Computed values

formula & theory & remark & thermodynamic threshold (T = 0 K) [eV] \\
\hline
the gas-phase dissociative ionization e⁻ + MoCp2(OMe) → MoCp2 + OCH3⁺ (rearranged) + 2 e⁻ & B2GP-PLYP-D3(BJ)//ωB97X-D3(BJ) & not checked against measurements & 10.00 \\
gas-phase electron-impact dissociative ionization As(CF3)3 + e⁻ → CF3⁺ + As(CF3)2 + 2e⁻ & B2GP-PLYP-D3(BJ)//ωB97X-D3(BJ) & not checked against measurements & 11.59 \\